First-principles data

Cs2YScO4 (space group P-3m1) / hybrid DFT (HSE06) / formation energy: -2.70 eV/atom